Simulation summary

| compound | system | functional | remark | thermodynamic threshold energy at 0 K [eV] |
|---|---|---|---|---|
| Te⁺ production in the gas phase through e⁻ + TeO → Te⁺ + O + 2e⁻ | - | ωB97M-V//ωB97X-D3(BJ) | not checked against measurements | 12.56 |
| gas-phase dissociative ionization e⁻ + BMe(AsH3) → BMe + AsH3⁺ + 2 e⁻ | - | PBE0-D3(BJ)//ωB97X-D3(BJ) | not checked against measurements; a ground state's spin is unsure | 9.87 |
| the gas-phase dissociative ionization e⁻ + Ti(NEtMe)4 → Ti(NEtMe)3 + NEtMe⁺ (rearranged) + 2 e⁻ | - | PBE0-D3(BJ)//ωB97X-D3(BJ) | not checked against measurements | 8.53 |
| the gas-phase dissociative electron attachment e⁻ + SiCl2I → SiClI + Cl⁻ | - | r²SCAN-D4//ωB97X-D3(BJ) | not checked against measurements | -0.40 |
| gas-phase dissociative electron attachment e⁻ + HfCl4(PMe3) → HfCl4⁻ + PMe3 | - | B2GP-PLYP-D3(BJ)//ωB97X-D3(BJ) | not checked against measurements | 0.13 |
| gas-phase dissociative electron attachment e⁻ + AlBr3(NCMe) → AlBr2(NCMe) + Br⁻ | NCMe: acetonitrile | ωB97M-V//ωB97X-D3(BJ) | not checked against measurements | 1.33 |
| gas-phase dissociative ionization e⁻ + SeH(SMe) → Se(SMe)⁺ + H + 2 e⁻ | - | B2GP-PLYP-D3(BJ)//ωB97X-D3(BJ) | not checked against measurements | 11.11 |
| gas-phase dissociative electron attachment e⁻ + GeMe2(NH2)2 → GeMe2(NH2) + NH2⁻ | - | PBE0-D3(BJ)//ωB97X-D3(BJ) | not checked against measurements | 3.05 |
| the gas-phase dissociative electron attachment e⁻ + ZrCp2Cl → ZrCpCl + Cp⁻ | - | B2GP-PLYP-D3(BJ)//ωB97X-D3(BJ) | not checked against measurements | 2.85 |
| gas-phase ion-pair formation e⁻ + Sn(OH)(OiPr) → Sn(OH)⁻ + OiPr⁺ (rearranged) + e⁻ | - | r²SCAN-D4//ωB97X-D3(BJ) | not checked against measurements | 8.19 |
| electron-impact dissociative attachment of CoF(CO)₃ gas forming Co(CO)₃ and F⁻ | - | B2GP-PLYP-D3(BJ)//ωB97X-D3(BJ) | not checked against measurements; a ground state's spin is unsure; spin-contaminated | 0.87 |
| the gas-phase dissociative electron attachment e⁻ + PHMe2 → PMe2 + H⁻ | - | CCSD(T)//ωB97X-D3(BJ) | not checked against measurements | 2.66 |
| the gas-phase dissociative electron attachment e⁻ + BCl(NMe2)2 → B(NMe2)2⁻ + Cl | - | B2GP-PLYP-D3(BJ)//ωB97X-D3(BJ) | not checked against measurements | 5.33 |
| H atom elimination from RhH(CO)₂ upon gas-phase electron capture to leave the Rh(CO)₂⁻ anion | - | r²SCAN-D4//ωB97X-D3(BJ) | not checked against measurements | 0.64 |
| the gas-phase dissociative electron attachment e⁻ + BF3(PMe3) → BF2(PMe3)⁻ (as loosely held pieces) + F | - | PBE0-D3(BJ)//ωB97X-D3(BJ) | not checked against measurements | 6.58 |
| the gas-phase ion-pair formation e⁻ + n-Si4H10 → SiH3SiH2SiH2SiH2⁺ (rearranged) + H⁻ + e⁻ | parent molecule: tetrasilane | ωB97M-V//ωB97X-D3(BJ) | not checked against measurements | 9.35 |
| gas-phase ion-pair formation e⁻ + tBuCl → CH3CCl(CH2)CH3⁺ (rearranged) + H⁻ + e⁻ | parent molecule: tert-butyl chloride | r²SCAN-D4//ωB97X-D3(BJ) | not checked against measurements | 10.40 |
| gas-phase dissociative ionization e⁻ + GeMe2F → GeMe2 + F⁺ + 2 e⁻ | - | r²SCAN-D4//ωB97X-D3(BJ) | not checked against measurements; a structure keeps a stray imaginary mode | 22.08 |
| electron-impact dissociative attachment of SiCl(NCO) gas forming Si(NCO) and Cl⁻ | - | ωB97M-V//ωB97X-D3(BJ) | not checked against measurements | 0.94 |
| gas-phase dissociative electron attachment e⁻ + TeH(SMe) → TeH⁻ + SMe | - | B2GP-PLYP-D3(BJ)//ωB97X-D3(BJ) | not checked against measurements | 0.08 |
| the gas-phase dissociative ionization e⁻ + SrCl2 → SrCl⁺ + Cl + 2 e⁻ | - | r²SCAN-D4//ωB97X-D3(BJ) | not checked against measurements | 10.40 |
| gas-phase electron-impact dissociative ionization e + Pd(CO)₄ → Pd(CO)₃⁺ + CO + 2e | - | r²SCAN-D4//ωB97X-D3(BJ) | not checked against measurements | 9.19 |
| electron-induced breakup of a free Ag(N₂) molecule into atomic silver, the N₂⁺ cation and 2 outgoing electrons | - | PBE0-D3(BJ)//ωB97X-D3(BJ) | not checked against measurements | 15.75 |
| gas-phase ion-pair dissociation e⁻ + HfCl₂Br → HfCl₂⁺ + Br⁻ + e⁻ | - | PBE0-D3(BJ)//ωB97X-D3(BJ) | not checked against measurements | 8.71 |